r2SCAN meta-GGA gives IrRe (P$\bar{6}$m2, no. 187) a shear modulus G of 222 GPa and a tensile modulus of 561 GPa.

r2SCAN meta-GGA predicts that NiPr$_2$Zn (P2$_1$/m, no. 11) has a shear modulus G of 12 GPa and a tensile modulus of 34 GPa.

r2SCAN meta-GGA predicts that PPt$_5$Zn (P4/mmm, no. 123) has a shear modulus G of 80 GPa and a tensile modulus of 216 GPa.

r2SCAN meta-GGA gives Fe$_5$O$_{14}$Sr$_5$ (C2/m, no. 12) a shear modulus G of 73 GPa and a tensile modulus of 189 GPa.

r2SCAN meta-GGA gives InNY$_2$ (P6$_3$/mmc, no. 194) a shear modulus G of 55 GPa and a tensile modulus of 138 GPa.

r2SCAN meta-GGA gives LaHfSbO6 (P312) a shear modulus G of 57 GPa and a tensile modulus of 151 GPa.

r2SCAN meta-GGA predicts that AlTcZr$_2$ (Fm$\bar{3}$m, no. 225) has a shear modulus G of 52 GPa and a tensile modulus of 139 GPa.

r2SCAN+U gives La$_2$MgNiO$_6$ (R$\bar{3}$, no. 148) a shear modulus G of 76 GPa and a tensile modulus of 199 GPa.

r2SCAN+U gives FeGaMgO$_4$ (Imma, no. 74) a shear modulus G of 79 GPa and a tensile modulus of 207 GPa.

r2SCAN meta-GGA gives CoCuGe$_2$Hf$_2$ (Pmc2$_1$, no. 26) a shear modulus G of 86 GPa and a tensile modulus of 217 GPa.

r2SCAN meta-GGA predicts that BiCsS$_4$Si (P2$_1$/c, no. 14) has a shear modulus G of 10 GPa and a tensile modulus of 25 GPa.

r2SCAN meta-GGA gives β-calcium pentafluoroaluminate a shear modulus G of 36 GPa and a tensile modulus of 93 GPa.